Computed values

When Al2O3 in R-3 (+2% uniaxial strain along [0001]) is calculated with PBE+D3(BJ), the hole mass (harmonic mean over directions) is 2.144 m_e, the energy relative to the unstrained cell is 3.561 meV/atom and the uniaxial stress, positive in tension is 6.309 GPa.